formula	symmetry	system	method	out-of-plane strain ε_⊥ for the (110) orientation [%]
tetragonal Al₄Ge₂NiY₂	No. 139	-2.4% (110) biaxial strain	r2SCAN	1.157
tetragonal Al₅Sr₂Zn₃	No. 115	-3% (110) biaxial strain	r2SCAN	2.399
tetragonal CeCoSb₂	No. 129	-0.8% (110) biaxial strain	PBEsol	0.419
tetragonal AgNiTi₄	No. 123	+2% (110) biaxial strain	r2SCAN	-2.320
K2NaGeOF5	I4mm	+1.5% biaxial strain in the (110) plane	HSE06	-0.799
tetragonal CoPd₃Ti₈	No. 123	+3% (110) biaxial strain	PBEsol	-2.916
tetragonal In₃Rh	No. 136	+2.25% (110) biaxial strain	r2SCAN	-1.591
tetragonal GeHf₂	No. 140	-0.8% (110) biaxial strain	r2SCAN	0.509
CrMnPt6	P4/mmm	-1% biaxial strain in the (110) plane	r2SCAN	1.048
chalcopyrite CuGaSe2	I-42d	-0.8% biaxial strain in the (110) plane	HSE06	0.711
tetragonal MoNb₇	No. 123	-0.75% (110) biaxial strain	r2SCAN	1.086
tetragonal Ca₂Ni₂O₅	No. 123	+2.4% (110) biaxial strain	r2SCAN	-1.293
CdZnS2	P-4m2	+0.8% biaxial strain in the (110) plane	PBEsol	-1.109
tetragonal ordered W₀.₇₅Mo₀.₂₅O₃	No. 107	+2% (110) biaxial strain	HSE06	-1.454
tetragonal K₃NiO₂	No. 136	-1% (110) biaxial strain	PBEsol	0.470
tetragonal NiTi₂Zn₅	No. 139	-1% (110) biaxial strain	r2SCAN	1.365
tetragonal ordered Hf₀.₂Zr₀.₈N	No. 139	+1.5% (110) biaxial strain	r2SCAN	-0.612
tetragonal GeNi₅Si	No. 123	+1% (110) biaxial strain	r2SCAN	-0.852
tetragonal Pd₂PuSi₂	No. 139	+2.4% (110) biaxial strain	PBEsol	-2.782
tetragonal ordered Hf₀.₇₅Zr₀.₂₅O₂	No. 115	-1% (110) biaxial strain	PBEsol	0.405
Pb2Cd2SnS5	I4mm	-0.5% biaxial strain in the (110) plane	HSE06	0.140
tetragonal CrPt₉Ti₂	No. 123	-2% (110) biaxial strain	PBEsol	1.861
tetragonal HfPd₄Pt₂Zr	No. 123	+0.8% (110) biaxial strain	r2SCAN	-0.826
tetragonal Ag₂Nb₅	No. 139	+2.4% (110) biaxial strain	r2SCAN	-2.604